{"formula": "inverse perovskite Ba3SiO(010)", "case": "terminated by half a layer of Ba, with O beneath, from the bulk band edges", "xc": "HSE06", "VBM depth below vacuum [eV]": 1.74}
{"formula": "ordered AgAlTe0.5Se1.5(001)", "sg": "C2", "case": "Se-terminated, with Al beneath, from the bulk band edges", "xc": "r²SCAN+rVV10", "VBM depth below vacuum [eV]": 5.93}